Calculated properties

Compound & Case & Theory & Remark & Fermi level above the 4H-SiC VBM at which charge states 0 and -2 have equal formation energy [eV] \\
\hline
interstitial O defect in the near-interface region of a SiO₂/4H-SiC(11̄00) stack & 0.0 Å into the 4H-SiC from interface 2, bonded to 2 Si at charge +1, bonded to 2 Si at charge -2 & HISS & one site in one model; the defect moves or rebonds away from this site; the same calculation in HSE06 missed its lab check & 3.13 \\